Task: estimate the transition-state theory on r2SCAN+rVV10 (no better than guessing on published processes) result for the initial uptake of MoCl5 after the inhibitor pyridine (100 Pa; a full layer wherever it stays) on uncovered Mo(110) compared with OH/NH-terminated β-Si3N4(0001) (6.0 and 6.0 per nm² respectively) (under 10 Pa of precursor) (remark: this method missed its lab check on sticking probabilities; first steps on ideal surfaces, not a film's selectivity; the slab has a lower form; this approach missed its lab check on selectivity; uptake on Mo(110) may be too high; uptake on hydroxylated Si3N4 may be too high).
Answer: log10 of the uptake rate on Mo(110) over that on hydroxylated Si3N4 (400 °C) 4.8